formula  system  method  remark  decrease in IR intensity per cell (single-line equivalent, matched by peak height) [km/mol]
α-cristobalite SiO$_{2}$(101) with a single-silanol density of 4.9 nm⁻²  loss peak (mostly the antisymmetric C-H stretch of CH3 bonded to Si) in the infrared difference spectrum (after less before, reacting groups only, field normal to the surface, 20 cm-1 line width) of the step O-SiMe3* + MgCp2 → O-Mg(C5H5)* + Si(C5H5)Me3 (earlier: SiMe3(NMe2) binds at O-H and loses NMe2 as HNMe2), cell area 1.6 nm²  r2SCAN+rVV10  not checked against measurements; the product may have lower forms  16